Task: estimate the r2SCAN molecular dynamics result for the oxygen recoil atom in Si2N2O (sinoite structure, c < b < a, PKA bonded to 2 Si, 200-atom supercell, 0 K, recoil along [-0.15 1 0.99], 64° from the direction to a bonded neighbor, impact parameter 0.7 Å with the O atom 3.3 Å ahead, single trajectory, PKA energy 15.7 eV).
Answer: residual N vacancy count 0.00, residual O vacancy count 1, residual Si vacancy count 0.00, number of displaced atoms remaining (interstitial, off-site or antisite) 2, number of same-species replacements 0.00 and final PKA distance d_final from its starting site 2.8 Å